Calculations on an extra Pb atom in amorphous Al2O3 (charge +3, mean over cells' lowest sites) with r²SCAN (remark: this method missed its lab check; a learned potential made the glass; charge or spin leaves the guest in some cells) yield a d$_{NN}$ of Pb of 2.24 Å. Calculations on a single Pb atom inserted into an amorphous SiCN:H network with 39 at.% H (charge state +2, averaged over the lowest-energy site in each cell) with r²SCAN (remark: this method missed its lab check; the glass is a bond-switching model) yield a d$_{NN}$ of Pb of 2.37 Å. With r²SCAN, we obtain for Pb substituting for Si at the interstitial-type Frank partial in cubic Si in Fd-3m (Burgers vector 1/3⟨111⟩, line along ⟨110⟩, fault plane (111), core structure: 5/7 ring, with every atom fourfold, one defect per 15.4 Å of line) a distance between Pb and its closest neighboring atom at the core, charge 0 of 2.62 Å, a net atomic charge of Pb at the dislocation core from Löwdin population analysis, charge state 0 of 0.08 e, a lowest-energy site to core center distance (q = 0) of 3.6 Å and a Voronoi excess volume, before segregation, of its most favourable core site at charge 0 of 10.2 %.